Simulation summary

monoclinic HfO2(001) film on an amorphous SiO2 substrate, O atom (bonded to 3 Hf at 2.02 to 2.07 Å; 2.3 Å from the defect's centre; 6.0 Å into the monoclinic HfO2 from the interface) at interstitial H (charge -1; 4.5 Å into the monoclinic HfO2 from the interface) in a stack by HSE06 (remark: one small model of the interface) => intrinsic-atomic-orbital (IAO) charge of O (ground state) -0.71 e
Si4O5N2 on (001)-oriented Si, O atom (bonded to 2 Si at 1.66 Å with an angle of 175°; 1.5 Å from the defect's centre; 2.6 Å into the amorphous Si4O5N2 from the interface) at an O vacancy with added F (charge -1; 2.1 Å into the amorphous Si4O5N2 from the interface) in a stack by HSE06 (remark: one small model of the interface) => intrinsic-atomic-orbital (IAO) charge of O (ground state) -0.89 e
Al2O3 on 4H-SiC(0001), O atom (bonded to 4 Al at 1.78 to 2.13 Å; 3.4 Å from the defect's centre; 5.1 Å into the amorphous Al2O3 from the interface at the C face (000-1) of 4H-SiC) at an O vacancy (charge +2; 5.3 Å into the amorphous Al2O3 from the interface at the C face (000-1) of 4H-SiC) in a stack by HSE06 (remark: one small model of the interface; includes a wider rearrangement of the stack) => intrinsic-atomic-orbital (IAO) charge of O (ground state) -0.87 e
Al2O3 on (001)-oriented Si, O atom (bonded to 3 Al at 1.79 to 1.85 Å; 2.3 Å from the defect's centre; 2.7 Å into the amorphous Al2O3 from the interface) at an O vacancy (charge +2; 2.8 Å into the amorphous Al2O3 from the interface) in a stack by HSE06 (remark: one small model of the interface; includes a wider rearrangement of the stack) => intrinsic-atomic-orbital (IAO) charge of O (ground state) -0.89 e
In2O3(001) (bixbyite, Ia-3) with an amorphous Al2O3 overlayer, O atom (bonded to 1 H at 0.99 Å and 2 In at 2.26 to 2.30 Å; bonded to the added H; 4.5 Å into the bixbyite In2O3 from the interface) at Mg on In's site with added H (charge 0; 3.8 Å into the bixbyite In2O3 from the interface) in a stack by HSE06 (remark: one small model of the interface) => intrinsic-atomic-orbital (IAO) charge of O (ground state) -0.84 e
amorphous HfO2 on amorphous InGaZn4O7, O atom (bonded to 1 H at 0.97 Å, 1 Zn at 1.96 Å and 1 Hf at 2.18 Å; bonded to the added H; 0.7 Å into the amorphous InGaZn4O7 from the interface) at an O vacancy with added 2 H (charge +4; 2.0 Å into the amorphous InGaZn4O7 from the interface) in a stack by HSE06 (remark: one small model of the interface; includes a wider rearrangement of the stack; the passivant doesn't stay bonded at the defect) => intrinsic-atomic-orbital (IAO) charge of O (ground state) -0.95 e
a-HfO2 on a-InGaZnO4, O atom (bonded to 1 Zn at 1.95 Å and 2 In at 2.01 to 2.06 Å; 5.6 Å from the defect's centre; 4.5 Å into the amorphous InGaZnO4 from the other interface) at an O vacancy (charge 0; 6.3 Å into the amorphous InGaZnO4 from the interface) in a stack by HSE06 (remark: one small model of the interface; includes a wider rearrangement of the stack) => intrinsic-atomic-orbital (IAO) charge of O (ground state) -0.99 e
HfO2/SiO2/Si(001), O atom (bonded to 1 Si at 1.60 Å and 1 Hf at 1.97 Å with an angle of 128°; 2.3 Å from the defect's centre; at the SiO2/HfO2 interface nearest the channel's upper face) at an O vacancy (charge 0; 0.1 Å into the amorphous SiO2 from the SiO2/HfO2 interface nearest the channel's upper face) in a stack by HSE06 (remark: one small model of the interface) => intrinsic-atomic-orbital (IAO) charge of O (ground state) -0.83 e